crystal & symmetry & case & lab value & functional & remark & CBM depth below vacuum [eV] \\
\hline
ordered Na0.5Li0.5Cl & P4/mmm, tetragonal & (110) slab, 13.4 Å thick & - & r²SCAN & - & 0.81 \\
Li2ClF & P4/mmm & (110) surface, 11.9 Å film & - & PBE & doubtful: the cells may differ in a second way, such as a distortion that only some of them made, so their differences needn't come from the stated change & 1.21 \\
BiPO4 & Cmcm, orthorhombic & (001) slab, 7.2 Å thick & - & PBEsol & - & 3.20 \\
wurtzite MgSe & - & (11-20) slab, 4.2 Å thick & - & PBEsol+D3 & - & 3.27 \\
ordered Ge0.25Si0.75 & Pmn21, orthorhombic & (100) slab, H-terminated 7.8 Å slab & - & PBE & - & 3.48 \\
HfSSe & P3m1 & sheet, 3 layers & - & PBE+D3(BJ) & - & 5.12 \\
Ge3SSeTe & P3m1, trigonal & (11-20) slab, 5.9 Å thick & - & PBEsol & - & 4.27 \\
wurtzite CdO & P63mc & (10-10) surface, 6.2 Å film & - & LDA & - & 5.63 \\
In2SeS & P-3m1 & sheet, 3 layers & - & PBE+D3(BJ) & doubtful & 4.69 \\
WMoS2Se2 & Pm, monoclinic & nanosheet, thickness 1 layer & - & r2SCAN+rVV10 & doubtful & 4.40 \\
monoclinic HfO2 & - & (001) slab, 10.6 Å thick & HfO2 (phase not stated): electron affinity 2.5 eV & r²SCAN & - & 2.74 \\
WZ GaAs & - & (10-10) slab, 6.9 Å thick & GaAs (F-43m): electron affinity 4.07 eV (300 K) & LDA & - & 4.11 \\
CdGeN2 & P3m1 & (11-20) surface, 6.6 Å film & - & PBEsol & - & 4.95 \\
Ga2SeS & P3m1 & sheet, 3 layers & - & HSE06@PBE & doubtful & 3.43 \\
ordered PbS0.5Se0.5 & P4mm, tetragonal & (110) slab, 18.4 Å thick & - & HSE06@PBE & - & 3.38 \\
ordered In0.5Ga0.5S & P-3m1, trigonal & nanosheet, 2-layer & - & LDA & - & 4.73 \\
Al2NP & P3m1, trigonal & (11-20) slab, 5.2 Å thick & - & PBE & - & 4.10 \\
TaAs & I41md, tetragonal & (100) slab, 3.4 Å thick & - & PBE & - & 4.78 \\
W2SSe2Te & Cm, monoclinic & nanosheet, thickness 1 layer & - & HSE06@PBE & doubtful & 2.99 \\
ordered In0.75Ga0.25N & R3m, rhombohedral & (11-20) slab, 8.6 Å thick & - & PBEsol & - & 4.75 \\
sinoite (Si2N2O) & - & (010) slab, 5.5 Å thick & - & RPBE & - & 3.42 \\
Ga2AlPAs2 & P3m1, trigonal & (11-20) slab, 4.0 Å thick & - & HSE06@PBE & - & 3.38 \\
ordered Mg0.6Zn0.4O & C2/m, monoclinic & (100) slab, 13.0 Å thick & - & PBE & - & 4.00 \\
BiSbS3 & Cm, monoclinic & nanosheet, 2-layer & - & PBEsol+D3 & doubtful & 5.02 \\